Computed values

band alignment in G0W0 (on r²SCAN's bands) run on Be2Ge2As3P (C2), (11-1) surface finished: one-shot GW electron affinity at the most stable facet = 4.40 eV